When a Si vacancy decorated with 4 H atoms near the interface of HfO2 on Si(001) (3.1 Å inside the Si from interface 1, where its top (001) surface meets HfO2) is calculated with HSE (remark: one site in one model; includes a wider rearrangement of the stack; its rebonding leaves an atom further out short of a bond; not checked against measurements), the binding energy (positive if bound) relative to 4 separate atoms of interstitial H 7.9 Å into the Si (Fermi level at mid-gap of Si) is 7.67 eV.